Calculated properties

formula	symmetry	functional	PBEsol Reuss bulk modulus KR at 300 K [GPa]
Ga3HHf3Ta2	P63/mcm	PBEsol, Reuss's bound at 300 K	153.4
AlTcTi2	Fm-3m	PBEsol, Reuss's bound at 300 K	165
La3NaS4	Pm-3m	PBEsol, Reuss's bound at 300 K	73.8
TmTl6	Fm-3m	PBEsol, Reuss's bound at 300 K	39
BSi3Zr5	P63/mcm	PBEsol, Reuss's bound at 300 K	142.3
AuCdHo	P-62m	PBEsol, Reuss's bound at 300 K	89.8
zinc-blende GeSi	F-43m	PBEsol, Reuss's bound at 300 K	79
Al2Hf6Pt	P-62m	PBEsol, Reuss's bound at 300 K	125